{"formula": "TaNb4Fe", "sg": "C2/m", "xc": "HSE12s", "net magnetization [μB per atom]": 0.2}
{"formula": "HfMn6Sn6 (10-11)", "sg": "P6/mmm", "case": "t_film = 4.1 Å", "xc": "AM05", "net magnetization [μB per atom]": 1.5}
{"formula": "Pt2Co3Cu3", "sg": "C222", "xc": "mBEEF", "remark": "doubtful: the cell isn't fully relaxed", "net magnetization [μB per atom]": 0.8}
{"formula": "Ti3VPd8", "sg": "C2/m", "xc": "r²SCAN", "net magnetization [μB per atom]": 0.2}
{"formula": "VSi2O6 (0 0 1)", "sg": "C2/c", "case": "t_film = 10.0 Å", "xc": "r²SCAN+rVV10", "net magnetization [μB per atom]": 0.1}
{"formula": "Ti3MoCo2", "case": "(101) thin film, thickness ≈ 9 Å, indexed as {310} in the underlying cubic cell, Ir substituted for the outermost Co", "xc": "PBEsol", "net magnetization [μB per atom]": 0.1}
{"formula": "Mn2Fe3Ge3", "sg": "R-3m", "xc": "LDA (VWN)", "net magnetization [μB per atom]": 0.3}
{"formula": "Na2SrCoO4", "sg": "I-4", "xc": "r²SCAN", "net magnetization [μB per atom]": 0.4}
{"formula": "VSn2Se6", "sg": "C2/m", "case": "2D sheet, number of layers: 2", "xc": "LDA", "net magnetization [μB per atom]": 0.1}
{"formula": "Cs2TlMnCl6", "sg": "Fm-3m", "xc": "LDA", "net magnetization [μB per atom]": 0.4}
{"formula": "CrPd8", "sg": "I4/mmm", "xc": "PBEsol", "remark": "not the ground state", "net magnetization [μB per atom]": 0.2}
{"formula": "BaSr2FeSn2O9", "sg": "P-3m1", "xc": "PBEsol", "net magnetization [μB per atom]": 0.3}